Computed values

At the DD-PBE0 on HSE06 geometries level, the complex formed by an Al dopant on a Hf site and an Al dopant on a Hf site in ordered Hf0.5Zr0.5O2 (space group Pc) (polar orthorhombic phase, Hf and Zr in alternate (001) planes, charge -1, spin 1/2, about C1 symmetry, nucleus: Zr with 7 O at 2.05 to 2.35 Å, 3.52 Å from the atom with the most spin) (remark: this charge is never the stable one; the isotropic part is numerically unsure by about 3 MHz; the isotropic part lacks core polarization) shows an a_iso(⁹¹Zr) of 2.95 MHz.
At the DD-PBE0 on HSE06 geometries level, Y on Zr's site in monoclinic ZrO2 (space group P21/c) (charge 0, spin 1/2, about C1 symmetry, nucleus: Zr with 7 O at 2.06 to 2.19 Å, 2.19 Å from the atom with the most spin) (remark: a lower, rearranged state exists; the isotropic part is numerically unsure by about 3 MHz; the isotropic part lacks core polarization) shows an a_iso(⁹¹Zr) of 9.40 MHz.